Task: estimate the harmonic transition-state theory on rev-vdW-DF2 result for HCl decomposition (HCl* → Cl* + H*) over I-modified Rh(111) with 6.0 I adatoms per nm² (surface cell area 1.01 nm²) (remark: this method missed its lab check on clean surfaces' barriers).
Answer: 200 °C forward rate constant, log10(k/s⁻¹) 10.8, 300 °C forward rate constant, log10(k/s⁻¹) 10.9, 400 °C forward rate constant, log10(k/s⁻¹) 11.1 and log10 k<sub>b</sub> (s⁻¹ per site, unit coverages) at 300 °C 6.7